r²SCAN predicts that L21 MnCo$_{2}$As (331) has an E$_{vac}$ − E$_{F}$ of 4.46 eV.
HSE06 predicts that Co$_{2}$O(AsO$_{4}$) (C2/c, monoclinic) has a calculated band gap E$_{g}$ of 2.28 eV.
r2SCAN+rVV10 gives zinc blende Sn$_{0.5}$Si$_{0.5}$ (spin polarization neglected) an average volume per atom of 27.0 Å^3/atom.
r2SCAN+rVV10 predicts that BaSbAs2 (C2/m) has a ρ$_{calc}$ of 5.72 g cm⁻³, an atomisation energy per atom of 3.55 eV/atom and a DOS at the Fermi level of 0.052 per eV per atom.
r²SCAN predicts that CuGe$_{3}$ (copper germanide) (P-3m1, trigonal) has a net magnetic moment μ of 0.00 μ_B/atom.
r2SCAN+rVV10 gives the (102) surface of HgGeSe (P21/m) a surface energy per unit area of 0.38 J/m2.
r²SCAN gives ordered In$_{0.5}$GaAl$_{0.5}$O$_{3}$ (Pbca, orthorhombic) an average volume per atom of 11.4 Å^3/atom.
r²SCAN gives ScMoN$_{2}$ (scandium molybdenum nitride) (R-3m, rhombohedral) a net magnetic moment μ of 0.00 μ_B/atom.
r2SCAN+rVV10 predicts that BiScIrO$_{6}$ (bismuth scandium iridium oxide) (P2, monoclinic) has a ΔH$_{f}$ of -1.78 eV/atom.
r²SCAN predicts that LiGaAl$_{2}$As$_{2}$Se$_{2}$ (Pmc2$_{1}$, orthorhombic) has a net magnetic moment μ of 0.00 μ_B/atom.
PBEsol gives Co$_{2}$PdS$_{4}$ (cobalt palladium sulfide) (Imma, orthorhombic) a ΔH$_{f}$ of -0.47 eV/atom.
r²SCAN gives Ru4Nb13O44 (I-4) a largest atomic magnetic moment of 0.77 μB, a μ$_{0M}$ of 0.00 T, a magnitude of the spin polarization at the Fermi level of 0.00 % and an energy gain of the FM state over the most stable alternative spin configuration of -25 meV per magnetic atom.
r²SCAN predicts that ScS$_{2}$ (scandium sulfide) (Pnma, orthorhombic) has a ρ$_{calc}$ of 2.76 g cm⁻³, a decomposition energy ΔE$_{d}$ (compound minus competing phases) of 164 meV/atom and an atomisation energy per atom of 4.96 eV/atom.
r2SCAN+rVV10 predicts that CuNi$_{3}$V$_{4}$Te$_{8}$ (copper nickel vanadium telluride) (Pm, monoclinic) (remark: the magnetic order is undecided) has a net magnetic moment μ of 0.33 μ_B/atom.
r2SCAN+U gives LiMn$_{2}$MoO$_{4}$ (lithium manganese molybdenum oxide) (I4/mmm, tetragonal) a calculated direct band gap of 3.11 eV.
r2SCAN+rVV10 gives FeScSe$_{3}$ (iron scandium selenide) (P3m1, trigonal) a ρ$_{calc}$ of 4.66 g cm⁻³, a decomposition energy ΔE$_{d}$ (compound minus competing phases) of 89 meV/atom and an atomisation energy per atom of 4.54 eV/atom.